First-principles data

crystal; symmetry; system; functional; remark; result
Sc4Sb3Se; Cmmm; H_{i}^{0} center, 32-atom supercell; HISS; -; DOS within ~0.4 eV of E_F 0.214 states/eV per atom
Mo2CuAl9; P312; neutral Al vacancy (site 3 of 4), 36-atom cell, from the pure elements; DFT-HSE06; doubtful: it includes the strain energy of another functional's geometry; formation energy E_f 2.3 eV
Mg2Pt3Pd8; P-1; Pt_{Pd}^{0} center (next to 2 Mg, 8 Pd and 2 Pt), 26-atom supercell, elemental reference states; MACE-MPA-0 (machine-learned potential); -; formation energy E_f 0.0 eV
Hf4ZnN2; P21/m; N_{i}^{0} center, 28-atom supercell, elemental reference states; DFT-PBEsol; -; formation energy E_f -1.5 eV